## monoclinic Ag₆NbO₈V [C2]
PW91 results
formation energy: -1.21 eV per atom

## cubic CoFe [Pm3̄m]
PBEsol results
remark: doubtful
formation energy: 0.44 eV per atom